First-principles data

ordered BaMnRhAs1.5P0.5 [C2, no. 5], external pressure of 3 GPa | PBEsol+DMFT | largest lasting moment of a d shell in the paramagnet 1.147 μB | largest instantaneous moment of a d shell 2.324 μB | mass enhancement of the quasiparticles 1.979
Rh-Co-Ni compound RhCo2Ni8 [C2/m, no. 12], (010) in-plane biaxial strain of -2.4% | PBEsol+DMFT | largest lasting moment of a d shell in the paramagnet 1.146 μB | largest instantaneous moment of a d shell 1.711 μB | mass enhancement of the quasiparticles 2.311
MgVF6 (magnesium vanadium fluoride) [I4/mmm, no. 139] | PBEsol+DMFT | largest lasting moment of a d shell in the paramagnet 0.979 μB | largest instantaneous moment of a d shell 1.380 μB
Ti-Pd-Sn compound Ti6PdSn [P3, no. 143] | PBEsol+DMFT | largest lasting moment of a d shell in the paramagnet 0.208 μB | largest instantaneous moment of a d shell 1.679 μB | mass enhancement of the quasiparticles 1.230
Fe4CoPd2Ni [I4/mmm], +1.2% biaxial strain in the (001) plane | PBEsol+DMFT | largest lasting moment of a d shell in the paramagnet 2.436 μB | largest instantaneous moment of a d shell 2.705 μB
Nb1 S3 Se5 W3 [P3m1, no. 156] | PBEsol+DMFT | largest lasting moment of a d shell in the paramagnet 0.229 μB | largest instantaneous moment of a d shell 1.707 μB | mass enhancement of the quasiparticles 1.121
Fe-Ni-Ga compound FeNi2Ga [P4/mmm, no. 123] | PBEsol+DMFT | largest lasting moment of a d shell in the paramagnet 2.105 μB | largest instantaneous moment of a d shell 2.445 μB
Mg-V-Co-Ga compound MgVCo4Ga2 [P4/mmm, no. 123], lattice fixed to that of MgVRh4Ga2 | PBEsol+DMFT | largest lasting moment of a d shell in the paramagnet 0.441 μB | largest instantaneous moment of a d shell 1.837 μB | mass enhancement of the quasiparticles 1.880
S5 Sn1 Te1 V2 [P3m1, no. 156], (0001) in-plane biaxial strain of +1% | PBEsol+DMFT | largest lasting moment of a d shell in the paramagnet 0.694 μB | largest instantaneous moment of a d shell 1.914 μB | mass enhancement of the quasiparticles 1.601
Mn-Co-Al compound MnCo2Al [Fm-3m, no. 225] | PBEsol+DMFT | largest lasting moment of a d shell in the paramagnet 3.235 μB | largest instantaneous moment of a d shell 3.459 μB
Mo-Ga compound MoGa [I4_1/amd, no. 141] | PBEsol+DMFT | largest lasting moment of a d shell in the paramagnet 0.137 μB | largest instantaneous moment of a d shell 1.796 μB | mass enhancement of the quasiparticles 1.172
Ni2Pd2Si (nickel palladium silicide) [Cmmm, no. 65] | PBEsol+DMFT | largest lasting moment of a d shell in the paramagnet 0.132 μB | largest instantaneous moment of a d shell 0.988 μB | mass enhancement of the quasiparticles 1.472
Mn-Fe-Pt-Ni compound MnFe4Pt2Ni [P2/m, no. 10], ordered variant in P2/m | PBEsol+DMFT | largest lasting moment of a d shell in the paramagnet 3.545 μB | largest instantaneous moment of a d shell 3.717 μB
PdPtSi2S6 [Cm] | PBEsol+DMFT | largest lasting moment of a d shell in the paramagnet 0.019 μB | largest instantaneous moment of a d shell 0.815 μB
CuO (copper monoxide) [P4_2/mmc, no. 131], (110) in-plane biaxial strain of +0.75% | PBEsol+DMFT | largest lasting moment of a d shell in the paramagnet 0.833 μB | largest instantaneous moment of a d shell 0.937 μB
WTiO4 (tungsten titanium oxide) [I4_1md, no. 109], (001) in-plane biaxial strain of +2.4% | PBEsol+DMFT | largest lasting moment of a d shell in the paramagnet 0.094 μB | largest instantaneous moment of a d shell 1.227 μB | mass enhancement of the quasiparticles 1.043